Ta10W (space group C2/m), (001)-oriented surface, 18.5 Å film by BEEF-vdW (remark: doubtful: it includes the strain energy of another functional's geometry) => surface energy 2.94 J/m²
IPSrZr (space group R3m), (11-20)-oriented surface, 8.1 Å film by PBEsol => surface energy 0.70 J/m²
TaRhP (space group Pnma), (001) surface, 14.3 Å film by r²SCAN => surface energy 2.21 J/m²
Rb2NaAs (space group P63/mmc), (11-20) surface, 10.8 Å film by PBEsol => surface energy 0.28 J/m²
AlAs3GaIn (space group P3m1), (11-20)-oriented surface, 4.1 Å film by PET-MAD-S 1.6 (machine-learned potential) => surface energy 0.54 J/m²
SrCaO2 (space group P4/mmm), (110) surface, 17.4 Å film by LDA (remark: doubtful: it includes the strain energy of another functional's geometry) => surface energy 0.82 J/m²
C3Nb2Zr2 (space group C2/m), (001)-oriented surface, 10.7 Å film by r²SCAN => surface energy 2.31 J/m²
Co3Ni2Ru2 (space group Cm), (010)-oriented surface, 7.1 Å film by PBEsol => surface energy 3.01 J/m²
Mn4NbP2 (space group P42/mnm), (001)-oriented surface, 9.0 Å film by HSE06 (remark: doubtful: it includes the strain energy of another functional's geometry) => surface energy 2.83 J/m²
BaGe2Sn2 (space group I4/mmm), (100)-oriented surface, 4.9 Å film by PET-OMat-S (machine-learned potential) => surface energy 0.33 J/m²
Hf3MoRu2 (space group P4/mmm), (110)-oriented surface, 9.1 Å film by MACE-MPA-0 (machine-learned potential) => surface energy 2.14 J/m²
α-Ga2O3 (space group R-3c), (0001)-oriented surface, 9.0 Å film by PBEsol => surface energy 1.11 J/m²